DFT results

We ran SevenNet-0 (machine-learned potential) on MnP-type PtGe (biaxial ε_∥ = -1.5%, (100) plane) and found that its lowest optical phonon at the zone centre (negative if imaginary) is 22.09 cm⁻¹.